Simulation summary

With LAK ΔSCF on r²SCAN geometries, we obtain for a Ga atom (with a share of the trapped electrons; neighbours O at 1.87, 1.89 and 1.89 Å; nearest metal Zn at 2.41 Å; 1.49 Å from the defect) at an O vacancy with one H 2.3 Å away (charge -1; as H on metal; the missing O was bonded to 1 Ga and 3 Zn; the metals nearest to the vacant site are Zn at 1.3 Å, Ga at 1.5 Å, Zn at 2.0 Å, Zn at 2.4 Å and Zn at 3.5 Å) in a-Ga-Zn-O (cation ratio Ga:Zn = 1:5) (remark: not checked against measurements; a learned potential made the glass; metals trap two of the electrons, and in HSE06 such forms are almost never as stable as charge +1; without the cell's charged background, about 0.2 eV higher per unit of positive charge) a core-level Ga 2p binding-energy shift (relative to its element's mean in the defect-free film) of -0.77 eV.

Calculations on a Ga atom (with a share of the trapped electrons; neighbours O at 1.83, 1.89 and 1.95 Å; nearest metal Ga at 2.52 Å; 1.42 Å from the defect) at an O vacancy (charge 0; the missing O was bonded to 3 Ga; nearest metals Ga at 1.4 Å, Ga at 1.8 Å, Ga at 2.2 Å, Ga at 2.8 Å and Ga at 3.0 Å) in amorphous Ga2O3 with r²SCAN ΔSCF (remark: not checked against measurements; a learned potential made the glass) yield a core-level Ga 2p binding-energy shift (relative to its element's mean in the defect-free film) of -0.22 eV.

Calculations on a Ga atom (with a share of the trapped electrons; neighbours O at 1.86, 1.89 and 1.92 Å; nearest metal In at 2.62 Å; 2.09 Å from the defect) at an O vacancy holding one H (charge -1; as H on metal; the missing O was bonded to 2 In, 1 Ga and 1 Zn; nearest metals Ga at 2.1 Å, In at 2.1 Å, Zn at 2.5 Å, In at 2.5 Å and In at 3.6 Å) in amorphous indium gallium zinc oxide with an atomic ratio of In:Ga:Zn = 3:2:1 with LAK ΔSCF on r²SCAN geometries (remark: not checked against measurements; a learned potential made the glass; metals trap two of the electrons, and in HSE06 such forms are almost never as stable as charge +1; includes a lasting rearrangement of the glass; without the cell's charged background, about 0.2 eV higher per unit of positive charge) yield a core-level Ga 2p binding-energy shift (relative to its element's mean in the defect-free film) of -0.26 eV.

With r²SCAN ΔSCF, we obtain for a Ga atom (with a share of the trapped electrons; neighbours O at 1.87, 1.87 and 1.94 Å; nearest metal Ga at 2.39 Å; 1.63 Å from the defect) at an O vacancy with one H 2.2 Å away (charge -1; as H on metal; the missing O was bonded to 2 Ga and 1 Zn; the metals nearest to the vacant site are Ga at 1.6 Å, Ga at 1.7 Å, Zn at 2.4 Å, Ga at 3.0 Å and Ga at 3.1 Å) in a-Ga-Zn-O (cation ratio Ga:Zn = 5:1) (remark: not checked against measurements; a learned potential made the glass; metals trap two of the electrons; without the cell's charged background, about 0.2 eV higher per unit of positive charge) a core-level Ga 2p binding-energy shift (relative to its element's mean in the defect-free film) of -0.29 eV.

Calculations on a metal with a share of the trapped electrons at interstitial H (charge -1; with two electrons trapped on metals) in a-Ga-Zn-O (cation ratio Ga:Zn = 1:1) with r²SCAN ΔSCF (remark: not checked against measurements; a learned potential made the glass; without the cell's charged background, about 0.2 eV higher per unit of positive charge; some sites may ionize in a larger cell; most sites include a lasting rearrangement of the glass) yield a core-level Ga 2p binding-energy shift (relative to its element's mean in the defect-free film, mean over 38 sites where that is Ga) of -0.52 eV, a core-level Ga 2p binding-energy shift (relative to its element's mean in the defect-free film, lowest of 38 sites where that is Ga) of -1.06 eV, a core-level Ga 2p binding-energy shift (relative to its element's mean in the defect-free film, highest of 38 sites where that is Ga) of 0.06 eV, a core-level Zn 2p binding-energy shift (relative to its element's mean in the defect-free film, mean over 27 sites where that is Zn) of -0.09 eV, a core-level Zn 2p binding-energy shift (relative to its element's mean in the defect-free film, lowest of 27 sites where that is Zn) of -0.70 eV and a core-level Zn 2p binding-energy shift (relative to its element's mean in the defect-free film, highest of 27 sites where that is Zn) of 0.68 eV.

With LAK ΔSCF on r²SCAN geometries, we obtain for a Ga atom (with a share of the trapped electrons; neighbours O at 1.91, 2.01, 2.09 and 2.29 Å; nearest metal Ga at 2.92 Å; 1.55 Å from the defect) at an O vacancy (charge 0; the missing O was bonded to 2 In and 2 Ga; nearest metals Ga at 1.6 Å, In at 2.1 Å, Ga at 2.2 Å, In at 2.4 Å and Ga at 3.4 Å) in a-In-Ga-O (cation ratio In:Ga = 2:1) (remark: not checked against measurements; a learned potential made the glass; the structure isn't a minimum in HSE06) a core-level Ga 2p binding-energy shift (relative to its element's mean in the defect-free film) of -0.54 eV.

Calculations on antisite Ga on the As sublattice neighboring As-site Se (Ga_As–Se_As) in zinc-blende GaAs (charge -1, atom: Ga with 4 Ga at 2.35 to 2.37 Å, part of the defect) with HSE06 ΔSCF on r²SCAN geometries (remark: such values missed their lab check, which had only other elements; one k-point can split like atoms by about 0.3 eV) yield a core-level Ga 2p binding-energy shift (relative to the perfect crystal) of -2.04 eV.

With HSE06 ΔSCF, we obtain for a Ga atom (bonded to 5 O at 1.87 to 2.04 Å; bonded to the added O; 3.0 Å into the amorphous InGaZnO4 from the interface) at interstitial O (charge -2; 1.8 Å into the amorphous InGaZnO4 from the interface) in a stack of non-crystalline SiO2 layer over a non-crystalline InGaZnO4 underlayer (remark: atoms' shifts narrowly missed their lab check; one small model of the interface; includes a wider rearrangement of the stack) a core-level Ga 2p binding-energy shift (relative to the mean line inside the amorphous InGaZnO4 without the defect) of -1.03 eV.

Calculations on a Ga atom (with a share of the trapped electrons; neighbours O at 1.86, 1.90 and 1.92 Å; nearest metal In at 2.66 Å; 1.82 Å from the defect) at an O vacancy (charge 0; the missing O was bonded to 2 In and 1 Ga; nearest metals In at 1.4 Å, Ga at 1.8 Å, In at 2.9 Å, In at 3.3 Å and Zn at 3.5 Å) in amorphous indium gallium zinc oxide with an atomic ratio of In:Ga:Zn = 3:1:1 with LAK ΔSCF on r²SCAN geometries (remark: not checked against measurements; a learned potential made the glass; includes a lasting rearrangement of the glass) yield a core-level Ga 2p binding-energy shift (relative to its element's mean in the defect-free film) of -0.04 eV.

With r²SCAN ΔSCF on HSE06 geometries, we obtain for a Ga atom (bonded to 1 H at 1.86 Å and 4 N at 1.97 to 2.02 Å; bonded to the added H; 5.8 Å into the Al0.25Ga0.75N from the interface at the metal face (0001) of Al0.25Ga0.75N) at interstitial H (charge -1; 5.1 Å into the Al0.25Ga0.75N from the interface at the metal face (0001) of Al0.25Ga0.75N) in a stack of Si3N4 on the polar faces of Al0.25Ga0.75N (remark: atoms' shifts narrowly missed their lab check; one small model of the interface) a core-level Ga 2p binding-energy shift (relative to the same atom without the defect) of -0.71 eV.

With LAK ΔSCF on r²SCAN geometries, we obtain for a Ga atom (with a share of the trapped electrons; neighbours O at 1.87, 1.89 and 1.91 Å; nearest metal Ga at 2.42 Å; 1.74 Å from the defect) at an O vacancy holding one H (charge -1; as H on metal; the missing O was bonded to 3 Ga; nearest metals Ga at 1.5 Å, Ga at 1.7 Å, Ga at 2.1 Å, Zn at 3.6 Å and Ga at 3.6 Å) in amorphous Ga-Zn oxide (Ga:Zn = 2:1) (remark: not checked against measurements; a learned potential made the glass; metals trap two of the electrons; without the cell's charged background, about 0.2 eV higher per unit of positive charge) a core-level Ga 2p binding-energy shift (relative to its element's mean in the defect-free film) of -0.80 eV.

Calculations on a Ga atom (with a share of the trapped electrons; neighbours O at 1.87, 1.89 and 2.01 Å; nearest metal Zn at 2.66 Å; 1.46 Å from the defect) at an O vacancy with one H 2.3 Å away (charge -1; as H on metal; the missing O was bonded to 1 Ga and 3 Zn; the metals nearest to the vacant site are Ga at 1.5 Å, Zn at 1.7 Å, Zn at 1.7 Å, Zn at 2.6 Å and In at 3.4 Å) in amorphous indium gallium zinc oxide with an atomic ratio of In:Ga:Zn = 1:3:6 with LAK ΔSCF on r²SCAN geometries (remark: not checked against measurements; a learned potential made the glass; metals trap two of the electrons, and in HSE06 such forms are almost never as stable as charge +1; without the cell's charged background, about 0.2 eV higher per unit of positive charge) yield a core-level Ga 2p binding-energy shift (relative to its element's mean in the defect-free film) of -0.42 eV.

Calculations on a P-site vacancy neighboring H in an interstitial position (V_P–H_i) in cubic GaP (charge +2, atom: Ga with 3 P at 2.29 to 2.30 Å, 2.8 Å from the defect) with HSE06 ΔSCF on r²SCAN geometries (remark: such values missed their lab check, which had only other elements; one k-point can split like atoms by about 0.3 eV) yield a core-level Ga 2p binding-energy shift (relative to the perfect crystal) of 1.25 eV.

Calculations on Al-site Ga neighboring Al-site Si (Ga_Al–Si_Al) in alpha-Al2O3 in #167 (charge +1, atom: Ga with 6 O at 1.88 to 2.18 Å, part of the defect) with PBEsol ΔSCF on r²SCAN geometries (remark: such values missed their lab check, which had only other elements) yield a core-level Ga 2p binding-energy shift (relative to Ga on Al's site at charge 0) of 0.44 eV.

With PBEsol ΔSCF on HSE06 geometries, we obtain for a Ga atom (bonded to 3 N at 1.96 to 2.00 Å; 0.0 Å from the defect's centre; 0.7 Å into the GaN from the interface at the Ga face (0001) of GaN) at a Ga dangling bond (backed by three N) (charge 0; spin moment 1 μB; 0.7 Å into the GaN from the interface at the Ga face (0001) of GaN) in a stack of SiO2/GaN (polar faces) (remark: atoms' shifts narrowly missed their lab check; one small model of the interface; the mean of any spin-split line) a core-level Ga 2p binding-energy shift (relative to the mean line inside the GaN without the defect) of -0.43 eV.

With HSE06 ΔSCF, we obtain for a Ga atom (bonded to 3 O at 1.86 to 1.89 Å and 1 N at 1.93 Å; bonded to the added N; 0.4 Å into the amorphous InGaZn4O7 from the interface) at an O vacancy with added N (charge +1; 0.2 Å into the amorphous HfO2 from the interface) in a stack of amorphous HfO2 on amorphous InGaZn4O7 (remark: atoms' shifts narrowly missed their lab check; one small model of the interface) a core-level Ga 2p binding-energy shift (relative to the same atom without the defect) of -0.02 eV.